With r²SCAN, we obtain for a (100)-oriented surface of monoclinic Fe2CoPdNi2 in C2/m (film thickness 7.5 Å) a work function of 4.25 eV.

Calculations on Re substituting for Si in stishovite (SiO2) in P42/mnm (1 in 16) with EV93 yield a net spin moment of the cell of 0.995 μB and a largest spin moment on one atom of 0.814 μB.

With optB88-vdW, we obtain for Ga substituting for Ge in HfRh6Ge3P in P-6m2 (1 in 9) (remark: doubtful: it includes the strain energy of another functional's geometry) a substitution energy of -0.26 eV.

With LDA, we obtain for a 2D sheet of monoclinic ordered In0.5Ga0.5S0.75Se0.25 in Cm (2 layers thick) a cleavage energy of 0.19 J/m².

Calculations on the V_Pt (q = 0) defect (site 1 of 4) in tetragonal Nb2Pt9Au in P4/mmm (24-atom simulation cell) with rev-vdW-DF2 yield a density of states within about 0.4 eV of the Fermi level of 0.548 states/eV per atom.

With PET-MAD-S 1.6 (machine-learned potential), we obtain for Zr6C5 in C2/m (remark: without LO-TO splitting) a highest zone-center phonon frequency of 640 cm⁻¹.

Calculations on a (010)-oriented surface of monoclinic La6CuSe5 in C2/m (film thickness 6.4 Å) with GGA-PBEsol yield a work function of 2.86 eV.

Calculations on a (001)-oriented surface of B31 RhGe (film thickness 12.9 Å) with GGA-PBEsol yield a surface energy of 1.82 J/m².

Calculations on a (010)-oriented surface of orthorhombic MnPt5Ni6 in Cmmm (film thickness 16.8 Å) with GAM yield a density of states within about 0.2 eV of the Fermi level of 1.291 states/eV per atom, a spin polarisation near the Fermi level of -65.48 % and a largest spin moment on one atom of 3.710 μB.

With N12, we obtain for Au substituting for In in AgInSe2 in R-3m (1 in 7) (remark: doubtful: it includes the strain energy of another functional's geometry) a substitution energy of 0.93 eV.

Calculations on the Cr_Mo defect in tetragonal HfMoO4 in I41/amd (substitution level 1/4) with r²SCAN (remark: doubtful) yield a substitution energy of 0.57 eV.

With TASK, we obtain for the S_Br defect (site 2 of 3) in a sheet of AuAlClBr3 (substitution level 1/18) a net spin moment of the cell of 1 μB and a largest spin moment on one atom of 0.384 μB.

With r²SCAN, we obtain for a (100)-oriented surface of orthorhombic MnFe3Co in Imm2 (film thickness 3.6 Å) (remark: doubtful) a work function of 3.86 eV.

Calculations on a neutral vanadium antisite on the manganese site in tetragonal V5MnSi2 in P-4m2 (32-atom simulation cell, with respect to the elemental phases) with r²SCAN-L (remark: doubtful: it includes the strain energy of another functional's geometry) yield a formation energy of 0.49 eV.

With HSEsol, we obtain for the (11-20) surface of PbS in P63/mmc (4.1 Å film) a calculated band gap of 2.04 eV. When bulk PbS (phase not stated) is measured, the band gap is 0.41 eV (bulk crystal).

With GGA-PBEsol, we obtain for the Ru_In defect (site 3 of 3) in hexagonal Pt3In2 in P63/mmc (substitution level 1/16) a density of states within about 0.4 eV of the Fermi level of 0.336 states/eV per atom, a spin polarisation near the Fermi level of -7.57 %, a net spin moment of the cell of 2.407 μB and a largest spin moment on one atom of 1.563 μB.

With PBEsol+DMFT, we obtain for a (100)-oriented surface of tetragonal MgNi2P2 in I4/mmm (film thickness 7.6 Å) a calculated band gap of 0.00 eV.

With MS-B86bl, we obtain for the Nb_Ti (q = 0) defect in cubic TiNbMo2 in F-43m (32-atom simulation cell) a density of states within about 0.4 eV of the Fermi level of 1.037 states/eV per atom.

Calculations on the V_F (q = 0) defect (next to 2 Ca) in tetragonal Rb2CaAgF6 in P4/mmm (30-atom simulation cell, with respect to the elemental phases) with LDA (remark: doubtful: it includes the strain energy of another functional's geometry) yield a formation energy of 3.08 eV.

Calculations on the Sn_As defect in hexagonal Rb2NaAs in P63/mmc (substitution level 1/8) with mBEEF yield a net spin moment of the cell of 1 μB and a largest spin moment on one atom of 0.270 μB.

With r²SCAN, we obtain for a (010)-oriented surface of monoclinic Ag2HgSnS3Te in Cm (film thickness 8.2 Å) a surface energy of 0.26 J/m².

With r²SCAN, we obtain for the Sn_Bi defect in rhombohedral Pd3AuBi2Sb6 in R-3 (substitution level 1/8) a lattice constant a of 9.457 Å, a lattice constant c of 11.28 Å, a mean distance from the doped site to its 4 nearest neighbours of 2.769 Å and a change in volume per atom of -0.406 %.

With HSE06, we obtain for the V_Te (q = 0) defect (site 2 of 4) in monoclinic ordered Mg0.375Zn0.625Se0.5Te0.5 in Pm (32-atom simulation cell) a mean outward shift of the defect site's first shell of neighbours of -0.205 Å and a largest shift of a host atom of 0.994 Å.

With r²SCAN, we obtain for the P_As defect (next to 2 Al and 2 B) in monoclinic Al3B2As5 in Cm (substitution level 1/25) a lattice constant a of 6.576 Å, a lattice constant b of 18.69 Å, a lattice constant c of 3.716 Å, a mean distance from the doped site to its 4 nearest neighbours of 2.241 Å and a change in volume per atom of -0.455 %.

With r²SCAN+D3(BJ)-ATM, we obtain for triclinic ordered Zr4Zn0.5Cd1.5O in P1 a density of states within about 0.4 eV of the Fermi level of 0.747 states/eV per atom.

Calculations on tetragonal CsZnAs in P4/nmm with GGA-PBEsol yield a shear modulus (Hill average) of 14.71 GPa, a Young's modulus (Hill average) of 34.84 GPa, an elastic constant C11 of 54.89 GPa, an elastic constant C12 of 10.09 GPa, an elastic constant C13 of 10.28 GPa and an elastic constant C33 of 17.55 GPa.

With r²SCAN, we obtain for hexagonal Y4GaN3 in P63/mmc a density of states within about 0.4 eV of the Fermi level of 0.237 states/eV per atom.

Calculations on Mo3VS2Se6 in Pm with rev-vdW-DF2 yield a formation energy of -0.76 eV per atom.

With r²SCAN, we obtain for the Fe_Al (q = 0) defect in tetragonal Ru2FeAl in P4/mmm (32-atom simulation cell, with respect to the elemental phases) a formation energy of 1.70 eV.

With GGA-PBEsol, we obtain for Mg substituting for Ag in Ag2GeSTe2 in Cm (1 in 12) a calculated gap between filled and empty levels of 0.000 eV.

With HSE06, we obtain for the V_Mn (q = 0) defect in a sheet of Ca2MnI6 (36-atom simulation cell) a calculated widest gap near the Fermi level of 4.020 eV, a calculated gap between filled and empty levels of 0.100 eV, a net spin moment of the cell of 13 μB and a largest spin moment on one atom of 4.648 μB.

Calculations on cubic Sc4C3 in I-43d with PET-OMat-S (machine-learned potential) yield a volume of 13.5 Å³ per atom.